DFT results

compound; space group; case; theory; remark; result; experiment
Fe2ErB2C; I4/mmm; -; DFT-r2SCAN; 4f moments left out; "maximum local magnetic moment 2.26 μB; magnetization 0.00 T; spin polarization ratio at the Fermi energy (absolute value) 0.00 %; energy gain of the FM state over the most stable alternative spin configuration -53 meV per magnetic atom"; -
Bi3Pb; C2/m; -; r2SCAN+rVV10; -; net magnetization 0.0 μB/atom; -
Ba3Zn7O10; Pmmm; -; DFT-r2SCAN; -; bulk modulus K 131 GPa; -
CsReO4; I41/a; -; PBE0; -; formation energy per atom -1.9 eV/atom; CsReO4 (Pnma): formation enthalpy -1076 kJ/mol (298 K)
BiAl2InSb2; P3m1; (11-22) surface; r2SCAN+rVV10; -; surface energy 0.7 J/m^2; -
Ge2Se; Cmmm; temperature: 300; Boltzmann equation in the hybrid HSE06; k-mesh untested; "average lattice thermal conductivity at 300 K from the Boltzmann transport equation (HSE06) 8.10 W/(m K); phonon thermal conductivity κph in the direction where it is lowest, from the Boltzmann equation with HSE06 at 300 K 3.72 W/(m K); κL,max/κL,min at 300 K (HSE06, BTE) 4.01"; -
Sc2Cu3TlS5; Cmcm; -; DFT-r2SCAN; -; "shear modulus G 39 GPa; modulus of elasticity 99 GPa"; -
Al2KGeAs; P21/c; -; r2SCAN+rVV10; -; formation energy per atom -0.4 eV/atom; -
Ti2Al2BiY2KO12; P1; -; MS2; -; mass density 5.81 g/cm3; -
InTi3O; Pm-3m; -; DFT-r2SCAN; -; "mass density 6.11 g/cm3; total DOS at the Fermi energy 0.63 per eV per atom"; -
Pd3NiFe8; P4/mmm; (100) surface; DFT-r2SCAN; -; surface energy 2.1 J/m^2; -
Bi2AgTlSe4; R-3m; -; DFT-HSE06; -; calculated electronic band gap 0.8 eV; -
Zn9Cu6Mg2Ca2; R-3m; (10-11) surface; DFT-r2SCAN; -; surface energy 1.1 J/m^2; -
GaTi2N MAX phase; -; spin-orbit: if heavy; anisotropic Eliashberg theory in r2SCAN; -; anisotropic Migdal–Eliashberg critical temperature Tc (r²SCAN, SOC-corrected where applicable) 0.0 K; -
AlGaMgO4; P4122; -; DFT-r2SCAN; -; bulk modulus K 193 GPa; -
ZnNO2F3; P63/m; -; DFT-HSE06; -; calculated smallest direct gap 4.86 eV; -